{"compound": "Bi4Te4SeS", "space_group": "P2/m", "method": "r²SCAN+D3(BJ)", "mean separation ⟨d⟩ between selenium and its 6 closest neighbors [Å]": 3.073, "mean separation ⟨d⟩ between sulfur and its 6 closest neighbors [Å]": 3.028}